Calculated properties

We ran DFT (r2SCAN) on ScRu2IrC (P4/mmm) and found that its lightness (L*) is 77, its a* coordinate in CIELAB color space is -1, its CIELAB b* is -5 and its chroma C* is 5.
When SrLa3Co (Cmmm) is calculated with DFT (r2SCAN), the lightness (L*) is 80, the a* coordinate in CIELAB color space is -3, the CIELAB b* is 0.00 and the chroma C* is 3.
We ran DFT (r2SCAN) on Ba3Ga3Si2 (Cmcm) and found that its lightness (L*) is 71, its a* coordinate in CIELAB color space is 1, its CIELAB b* is -2 and its chroma C* is 2.
When tetragonal Nb2CrB2 (No. 127) is calculated with DFT (r2SCAN), the lightness (L*) is 79, the a* coordinate in CIELAB color space is 0.00, the CIELAB b* is 3 and the chroma C* is 3.
We ran DFT (r2SCAN) on orthorhombic ZrIrIn2 (No. 63) and found that its lightness (L*) is 80, its a* coordinate in CIELAB color space is 1, its CIELAB b* is 5 and its chroma C* is 5.
When monoclinic Ca2LaInTe4 (No. 10) is calculated with r²SCAN+rVV10, the lightness (L*) is 62, the a* coordinate in CIELAB color space is -1, the CIELAB b* is -4 and the chroma C* is 5.
We ran DFT (r2SCAN) on monoclinic Sc6GaS5 (No. 12) and found that its lightness (L*) is 73, its a* coordinate in CIELAB color space is -3, its CIELAB b* is 7 and its chroma C* is 8.
When monoclinic Ca2AlGe2 (No. 12) is calculated with DFT (r2SCAN), the lightness (L*) is 75, the a* coordinate in CIELAB color space is 0.00, the CIELAB b* is -2 and the chroma C* is 2.
When tetragonal Ti2MoAu (No. 123) is calculated with DFT (r2SCAN), the lightness (L*) is 81, the a* coordinate in CIELAB color space is -2, the CIELAB b* is 4 and the chroma C* is 4.
When monoclinic PdCu2AgAu (No. 12) is calculated with DFT (r2SCAN), the lightness (L*) is 82, the a* coordinate in CIELAB color space is 1, the CIELAB b* is 5 and the chroma C* is 6.
We ran DFT (r2SCAN) on Ag4Zn5Ga2 (P2/m) and found that its lightness (L*) is 90, its a* coordinate in CIELAB color space is -1, its CIELAB b* is 1 and its chroma C* is 2.
When Zr3Mo (Imm2) is calculated with DFT (r2SCAN), the lightness (L*) is 78, the a* coordinate in CIELAB color space is 1, the CIELAB b* is -1 and the chroma C* is 2.
When Sr5InAl8 (R-3m) is calculated with DFT (r2SCAN), the lightness (L*) is 80, the a* coordinate in CIELAB color space is -2, the CIELAB b* is -3 and the chroma C* is 4.
We ran r²SCAN+rVV10 on CaIr4Bi12 (Im-3) and found that its lightness (L*) is 81, its a* coordinate in CIELAB color space is 0.00, its CIELAB b* is 1 and its chroma C* is 1.
We ran DFT (r2SCAN) on CaLaZn2Si2 (P-3m1) and found that its lightness (L*) is 75, its a* coordinate in CIELAB color space is -1, its CIELAB b* is 9 and its chroma C* is 9.
We ran DFT (r2SCAN) on monoclinic ZrCr5P3 (No. 11) and found that its lightness (L*) is 79, its a* coordinate in CIELAB color space is 1, its CIELAB b* is 3 and its chroma C* is 3.
When rhombohedral Li8Hg3 (No. 166) is calculated with DFT (r2SCAN), the lightness (L*) is 96, the a* coordinate in CIELAB color space is -1, the CIELAB b* is 2 and the chroma C* is 3.
We ran DFT (r2SCAN) on cubic ZrFe4Ga (No. 216) and found that its lightness (L*) is 80, its a* coordinate in CIELAB color space is 0.00, its CIELAB b* is 5 and its chroma C* is 6.
When rhombohedral La3Rh2Ir7 (No. 166) is calculated with DFT (r2SCAN), the lightness (L*) is 84, the a* coordinate in CIELAB color space is 0.00, the CIELAB b* is 4 and the chroma C* is 4.
When Sc4Ru5Ga (P4/mmm) is calculated with DFT (r2SCAN), the lightness (L*) is 68, the a* coordinate in CIELAB color space is -1, the CIELAB b* is -5 and the chroma C* is 6.
When Sc4AuAsSe2 (P2/m) is calculated with DFT (r2SCAN), the lightness (L*) is 66, the a* coordinate in CIELAB color space is 3, the CIELAB b* is 4 and the chroma C* is 5.
We ran r²SCAN+rVV10 on monoclinic Y6Sb2TeSe3 (No. 12) and found that its lightness (L*) is 56, its a* coordinate in CIELAB color space is -1, its CIELAB b* is -4 and its chroma C* is 4.
When monoclinic LaRhZn3 (No. 11) is calculated with DFT (r2SCAN), the lightness (L*) is 79, the a* coordinate in CIELAB color space is 0.00, the CIELAB b* is 2 and the chroma C* is 2.
When Sc2Mo4Si5 (Ibam) is calculated with DFT (r2SCAN), the lightness (L*) is 77, the a* coordinate in CIELAB color space is 1, the CIELAB b* is 1 and the chroma C* is 1.
We ran DFT (r2SCAN) on orthorhombic manganese (No. 63) and found that its lightness (L*) is 72, its a* coordinate in CIELAB color space is -4, its CIELAB b* is 2 and its chroma C* is 5.
We ran DFT (r2SCAN) on orthorhombic Ba2CuGa5 (No. 63) and found that its lightness (L*) is 77, its a* coordinate in CIELAB color space is 1, its CIELAB b* is 0.00 and its chroma C* is 1.
We ran DFT (r2SCAN) on cubic CaNiSi (No. 198) and found that its lightness (L*) is 80, its a* coordinate in CIELAB color space is -1, its CIELAB b* is 0.00 and its chroma C* is 2.
When tetragonal ordered Mg0.5Zn0.5In (No. 123) is calculated with DFT (r2SCAN), the lightness (L*) is 95, the a* coordinate in CIELAB color space is 0.00, the CIELAB b* is 0.00 and the chroma C* is 1.
We ran DFT (r2SCAN) on orthorhombic Ni6RhZn (No. 69) and found that its lightness (L*) is 85, its a* coordinate in CIELAB color space is 1, its CIELAB b* is 2 and its chroma C* is 2.
When orthorhombic Dy7Ir2Te2 (No. 44) is calculated with DFT (r2SCAN), the lightness (L*) is 69, the a* coordinate in CIELAB color space is 4, the CIELAB b* is 5 and the chroma C* is 7.
We ran DFT (r2SCAN) on hexagonal Ti6GeSi2 (No. 189) and found that its lightness (L*) is 74, its a* coordinate in CIELAB color space is 10, its CIELAB b* is 2 and its chroma C* is 11.
We ran DFT (r2SCAN) on rhombohedral Ca4In3 (No. 148) and found that its lightness (L*) is 82, its a* coordinate in CIELAB color space is 0.00, its CIELAB b* is 5 and its chroma C* is 5.